DFT results

compound	space group	system	theory	remark	result
non-crystalline In–Ga–Zn oxide with [In]:[Ga]:[Zn] = 10:1:1	-	O atom (bonded to 4 In; 2.96 Å from the defect) at interstitial H (charge +1; as a hydroxyl; nearest metals Zn at 2.5 Å, In at 2.8 Å, In at 2.9 Å, In at 2.9 Å and In at 3.0 Å)	r2SCAN	not checked against measurements; a learned potential made the glass; without the cell's charged background, about 0.2 eV higher per unit of positive charge; with the core hole its sign may differ	initial-state ΔBE(O 1s) vs. the O mean in the defect-free film 0.30 eV; O 1s binding energy shift in the initial-state approximation, relative to the same atom without the defect 0.20 eV
the second transition state in the aqueous cleavage of the Si-C bond of Si(OH)2F-CH2SiH3 (a cluster model of SiC or SiCO) by water (helped by NH3)	-	3 further explicit waters, etchant at 1 mol/L, associative path; at this point: Si-C breaks and H transfer	B3LYP-D4/C-PCM	-	interatomic distance r(Si-C) for the bond to the departing group 2.809 angstrom; magnitude of the imaginary frequency ν‡ 301 cm⁻¹
interstitial H in amorphous In-W-Zn oxide (In:W:Zn = 3:1:2)	-	mean over 3 sites with 1 In around the site, Fermi level at the conduction band minimum, against ½H2	HSE06	a learned potential made the glass; not checked against measurements; single trapped electrons weren't searched, and may be lower in hybrids	formation energy in charge state -1 (hydride configurations only for charge -1) 0.04 eV
first transition state in the aqueous cleavage of the Si-Si bond of Si(OH)-Si at a corner of a ten-atom cage cut from silicon and capped with H, as on a (111) face (a cluster model of silicon) by HF with H3O⁺	-	3 further explicit waters, etchant at 1 mol/L, its parts already together, associative path; at this point: Si-F forms and H transfer	ωB97M-V/SMD//B3LYP-D4	-	Si-Si WBO (bond to leaving group) 0.96; q_IAO(central Si) 0.57 e; net atomic charge of the leaving Si from IAO population analysis 0.22 e; Wiberg bond index of the forming Si–F bond 0.17
aqueous [In(C₂H₃O₂)₃(H₂O)₃] complex	-	octahedral, singlet, ligand bound by 3 carboxyl O; ligand, in any protonation state: acetate	ωB97M-V/SMD//B3LYP-D4 with 12 explicit outer waters	-	Σq_IAO(outer H2O) -0.02 e
germanium (Ge)	-	indium-gallium pair (In_Ge–Ga_Ge), spin-polarized, total moment 1 μB at charge state -1 and 0 μB at charge state -2	HISS	the pair isn't bound at some charges; such barriers missed their lab check, and real ones can be far lower	ΔEb for electron capture, q = -1 (classical, from potential energy curves along the configuration coordinate) 0.11 eV; Marcus barrier for electron capture in charge state -1 0.14 eV; hole capture barrier from Marcus theory (initial charge state -2) 0.18 eV
bare 4H-SiC(11-20)	-	O atom (bonded to C, and to Si of the surface) of intact adsorbed acetic acid, coverage 0.93 per nm²	PBEsol ΔSCF on r2SCAN+rVV10 geometries	at best metastable, as a reacted form is lower	O 1s core-level binding energy (CLBE, from the surface's pre-adsorption vacuum level, aligned to one measured peak) 536.91 eV
α-cristobalite SiO2(101) with 4.9 single silanols per nm²	-	band of the Si-O stretch of OH bonded to Si (mixed with the bend of OH bonded to Si; motion of the slab's own bonds; 5 modes per cell) at the reacting site before the step O-H* + Hf(NEt2)4 → O-Hf(NEt2)3* + HNEt2, 1.6 nm² cell	rev-vdW-DF2	not checked against measurements	IR band intensity per simulation cell (electric field along the surface normal) 320 km/mol
CH₃CH₂OH(a) → CH₃CHOH(a) + H(a) on Ru(0001) precovered with 1.3 hexafluoroacetylacetonato ligands/nm²	-	1.59 nm² cell, hfac: hexafluoroacetylacetonate	rev-vdW-DF2	-	length of the breaking C-H bond in the transition state 1.59 angstrom; magnitude of the imaginary frequency at the transition state in the rigid-slab approximation 876 cm⁻¹; q_ads(TS), net Bader charge -0.02 e; E_ZPE(TS) − E_ZPE(IS) -0.18 eV
In-Zn-O in the amorphous phase (In:Zn at. ratio 1:5)	-	O atom (bonded to 2 In and 2 Zn; 2.90 Å from the defect) at an O vacancy holding one H (charge -1; as H on metal; the missing O was bonded to 4 Zn; nearest metals Zn at 1.9 Å, Zn at 1.9 Å, Zn at 2.0 Å, Zn at 2.5 Å and In at 3.0 Å)	r2SCAN	such values missed their lab check; a learned potential made the glass; it may ionize in a larger cell; metals trap two of the electrons, and in HSE06 such forms are almost never as stable as charge +1; the sign means little, as η is near 1	C_Q (e²qQ/h) of ¹⁷O -2.32 MHz; asymmetry ηQ of the quadrupole coupling tensor 1
single antimony atom substituted into the molybdenum lattice 0.7 Å beneath the (111) face	-	Sb moves off-site on relaxation	rev-vdW-DF2	-	Sb z-coordinate relative to the top atoms of the clean slab (positive towards vacuum) 0.16 angstrom; off-centre displacement of the antimony atom 0.89 angstrom; d_min(Sb–Mo) 2.74 angstrom; partial charge on Sb from Bader analysis -0.40 e; largest atomic displacement in the host lattice 0.17 angstrom
beta-Ga2O3	C2/m	interstitial O, net spin 1 μB at charge -1 and 0 μB at charge -2, in a metastable form at charge -2	DD-r2SCAN	one charge is never the lowest (negative U); one vibration describes it poorly; the host also self-traps holes; such barriers missed their lab check, and real ones can be far lower	hole capture barrier from Marcus theory (initial charge state -2) 0.25 eV
Ga-Zn-O in the amorphous phase (Ga:Zn at. ratio 1:5)	-	O atom (bonded to 1 Ga and 3 Zn; 3.21 Å from the defect) at an O vacancy holding two H (charge 0; as two H on metals; the missing O was bonded to 1 Ga and 3 Zn; nearest metals Ga at 1.6 Å, Zn at 2.1 Å, Zn at 2.2 Å, Zn at 3.0 Å and Zn at 3.5 Å)	LAK on r2SCAN geometries	such values missed their lab check; a learned potential made the glass; includes a lasting rearrangement of the glass	C_Q (e²qQ/h) of ¹⁷O 2.76 MHz
In-Ga-O in the amorphous phase (In:Ga at. ratio 1:5)	-	O atom (bonded to 3 Ga; 2.51 Å from the defect) at an O vacancy holding two H (charge 0; as two H on metals; the missing O was bonded to 1 In and 2 Ga; nearest metals Ga at 1.6 Å, Ga at 2.1 Å, In at 2.4 Å, Ga at 3.2 Å and Ga at 3.6 Å)	HSE06 on r2SCAN geometries	such values missed their lab check; a learned potential made the glass	C_Q (e²qQ/h) of ¹⁷O 4.18 MHz
non-crystalline In–Ga–Zn oxide with [In]:[Ga]:[Zn] = 2:1:2	-	O atom (bonded to 2 In and 2 Zn; 2.66 Å from the defect) at an O vacancy holding one H (charge +1; as H on metal; the missing O was bonded to 2 In and 1 Zn; nearest metals In at 2.1 Å, Zn at 2.5 Å, Zn at 2.6 Å, In at 2.7 Å and Zn at 3.2 Å)	LAK on r2SCAN geometries	such values missed their lab check; a learned potential made the glass	C_Q (e²qQ/h) of ¹⁷O 2.58 MHz
a-SnO₂	-	one He atom	PBE0-D3(BJ) on r2SCAN+rVV10 geometries	not checked against measurements; a learned potential made the glass	median permeation activation energy EP (5 cells, maximum along the most favorable pathway through the glass, measured from the free gas) 1.72 eV; overall diffusion barrier along the optimal minimum-energy path (MEP) through the glass, referenced to the lowest-energy site (5-cell median) 1.32 eV
m-hafnium(IV) oxide	-	nitrogen-calcium pair (N_O–Ca_Hf), charge +3, at a 3-fold site of O, C1 symmetry, local vibrational mode: the highest of 2	RPBE at r2SCAN's lattice	its lab check passed, but had no case like this; the structure may be metastable in r2SCAN	harmonic frequency calculated in the 96-atom host supercell with one k-point 969 cm⁻¹
Nb_Ni defect 2.1 Å beneath the Al/Ni-terminated (110) surface of NiAl	-	-	rev-vdW-DF2	this method missed its lab check on pure metals	energy to replace one nickel atom with niobium, using solid niobium and ferromagnetic solid nickel as reservoirs 2.22 eV; seg. energy (ref. like site at depth 4.2 Å, negative favors this site) -0.06 eV
ZrO₂ with the monoclinic P21/c structure and dual cation substitution by La (6.25%) and Ta (6.25%)	-	epitaxially strained to the (001) plane of the polar phase at +2% biaxial strain, in its own lowest-energy orientation, single Zr₂₈La₂Ta₂O₆₄ SQS	HSE06 on r2SCAN+rVV10 geometries	not checked against measurements	calculated energy gap (counting any defect levels) 5.2 eV
interstitial H atom near the interface of Al₀.₂₅Ga₀.₇₅As strained in-plane to GaAs(001)	-	2.8 Å into the Al0.25Ga0.75As from interface 1, bonded to 1 As + 1 Ga at charge +1, bonded to 1 Al at charge -1	HSE06	one site in one model; a metastable level; this method missed its lab check; includes rebonding	ΔQ = (Σ mi ΔR_i²)^½ between charge states 0 and -1 8.7 amu^½ Å
first transition state in the aqueous cleavage of the Si-N bond of Si(CH3)(OH)2-NHSiH3 (a cluster model of SiCN) by F⁻ with NH4⁺	-	3 further explicit waters, etchant at 1 mol/L, its parts already together, associative path; at this point: Si-F forms	B3LYP-D4/C-PCM	-	interatomic distance r(Si-N) for the bond to the departing group 1.720 angstrom; magnitude of the imaginary frequency ν‡ 119 cm⁻¹; Si-F distance (forming bond) 2.327 angstrom; entering group–reaction centre–leaving group angle 77 deg
In-Ga-O in the amorphous phase (In:Ga at. ratio 2:1)	-	O atom (neighbours Ga at 1.88 Å (which has 4 O), In at 2.13 Å (5 O), In at 2.23 Å (5 O), In at 2.53 Å (6 O); 1.82 Å from the defect) at an O vacancy (charge +2; the missing O was bonded to 1 In and 2 Ga; nearest metals Ga at 2.1 Å, Ga at 2.2 Å, In at 2.3 Å, Ga at 3.2 Å and In at 3.5 Å)	r2SCAN	such values missed their lab check; a learned potential made the glass	C_Q (e²qQ/h) of ¹⁷O -3.57 MHz; asymmetry ηQ of the quadrupole coupling tensor 0.81
InF3(01-12)	-	ligand transfer F* + AlCl3 → Cl* + AlFCl2, which hands Cl to a top In atom (originally bonded to 6 F), 1.17 nm² cell	RPBE//r2SCAN+rVV10	r2SCAN+rVV10 missed its lab check on barriers; a higher saddle may lie on the way; a lower path may exist; a more strongly bound state lies off this path	overall energy barrier, desorption included (largest energy rise from any state to any later state) 0.68 eV
near-interface As vacancy at Al₂O₃ on As-terminated GaAs(001)	-	9.4 Å into the GaAs from interface 1, the upper As-terminated (001) face of GaAs against Al2O3, at a site bonded to 4 Ga	HSE06	one site in one model; one charge is only metastable; this method missed its lab check	vertical charge transition level above the GaAs VBM (charge +2 → +1) 0.44 eV; Franck-Condon relaxation energy in charge state +1 after the vertical transition from +2 0.73 eV; ΔQ = (Σ mi ΔR_i²)^½ between charge states +2 and +1 11.2 amu^½ Å
amorphous InGaZnO4 of low density (5.53 g/cm³)	-	O atom (neighbours Ga at 1.91 Å (which has 4 O), Zn at 1.98 Å (4 O), Zn at 2.12 Å (4 O), Zn at 2.13 Å (5 O); 2.46 Å from the defect) at an O vacancy (charge +2; the missing O was bonded to 1 In, 1 Ga and 2 Zn; nearest metals Zn at 1.5 Å, Ga at 2.3 Å, In at 2.4 Å, Ga at 3.2 Å and Zn at 3.3 Å)	r2SCAN with half a core hole	such values missed their lab check; a learned potential made the glass	defect-induced shift of the same atom's O K-edge onset -0.28 eV; centre-of-gravity shift of the O K-edge absorption spectrum with respect to the same atom in the defect-free cell -0.68 eV
HfZrO4	Pc	Ti on Hf's site next to Y on Hf's site, polar orthorhombic phase, Hf and Zr in alternate (001) planes, charge 0, spin 1/2, about C1 symmetry, nucleus: Ti with 7 O at 1.87 to 2.35 Å, part of the defect, 2.14 Å from the atom with the most spin	DD-PBE0 on HSE06 geometries	transition-metal guests' couplings missed their lab check; a lower, rearranged state exists; the orbital term is left out, and may be large	A_dip(⁴⁷Ti) (A∥ = A_iso + 2A_dip) -0.22 MHz
gas-phase reaction Hf(CH3O)3Cp + cyclo[NHSiH2NHSiH2] → Hf(NHSiH2NHSiH2OCH3)(CH3O)2Cp	-	second reactant: a molecular model of a silazane ring of two Si; surface modeled: silicon nitride	ωB97X-D3(BJ)	the new group bends back onto the metal, which a surface may not allow	q_Hirshfeld(Hf) in the product 0.68 e; Hirshfeld atomic charge of the silicon at the reaction centre in the product 0.41 e
Mg-doped layered hexagonal BeO (41.7% of cation sites, layers held flat)	-	σ = 0, single SQS configuration, Be₂₈Mg₂₀O₄₈	r2SCAN+rVV10	-	average Bader charge per Be atom 1.76 e; average Bader charge per Mg atom 1.74 e; average Bader charge per O atom -1.75 e
a 6-layer stack of MoS2 in AbA BcB CaC AbA CaC AbA stacking	-	sites lettered from the bottom, anions in capitals	rev-vdW-DF2	not checked against measurements	a (fixed at the monolayer value) 3.163 angstrom; electrostatic potential difference (vacuum above minus vacuum below) -189.9 mV; vertical 2D polarization (up is positive) -1.681 pC/m
AlF3	-	recoiling Al atom, α-AlF3 structure, bonded to 6 F, 176-atom cell at 0 K, kicked along [1 -0.14 -0.86 -0.18], 22° from pointing at a bonded neighbour, on a line that passes 0.5 Å from the F atom 4.1 Å ahead, one trajectory after a recoil of 56.3 eV	r2SCAN molecular dynamics	-	time at which the potential energy reaches its maximum 78.7 fs; displacement of the primary knock-on atom from its lattice site at maximum potential energy 3.94 angstrom; minimum Al–Al distance reached in the cell 2.31 angstrom; shortest Al-F interatomic distance in the supercell during the trajectory 1.10 angstrom; minimum F–F distance reached in the cell 1.31 angstrom
clean TiN(100)	-	reaction Si(OEt)4 → Si(OEt)3* + OEt* (dissociative adsorption), 1.16 nm² supercell	r2SCAN+rVV10	not checked against measurements	adsorption energy before reaction, E(adsorbed) − E(separated) -2.72 eV; product energy referenced to the separated reactants -2.03 eV
O-enriched TiN(001)/monoclinic ZrO₂(010)/TiN(001) heterostructure (O excess of 5.5 nm⁻²)	-	O atom (bonded to 3 Zr at 2.09 to 2.11 Å; 2.8 Å from the defect's centre; 4.7 Å into the monoclinic ZrO2(010) from the electrode's outer plane) at interstitial O (4.3 Å into the monoclinic ZrO2(010) from the electrode's outer plane) in a stack	r2SCAN	one small model of the interface; includes a wider rearrangement of the stack	topological (Bader) charge of O in the ground state -1.32 e; occupancy gain of the atom carrying the core hole (states within about ±1 eV of EF) 0.00